Simulation summary

With r2SCAN, we obtain for NaSnS2 (space group R-3m) a mean Bader effective charge Q_B of Na of 0.85 e, a mean Bader effective charge Q_B of Sn of 1.35 e and a mean Bader effective charge Q_B of S of -1.10 e.

Calculations on Sr₂CaLaTe₄ (space group P2/m) with r2SCAN+rVV10 yield a mean Bader effective charge Q_B of Sr of 1.44 e, a mean Bader effective charge Q_B of Ca of 1.46 e, a mean Bader effective charge Q_B of La of 1.61 e and a mean Bader effective charge Q_B of Te of -1.49 e.